DFT results

r²SCAN run on Ta at the Σ5 (310)[001] symmetric tilt grain boundary in fcc Ir, one solute atom per 0.94 nm² (remark: this method missed its lab check) finished: segregation energy at the most stable site, relative to a substitutional site in bulk Ir (negative = favorable segregation) = -0.35 eV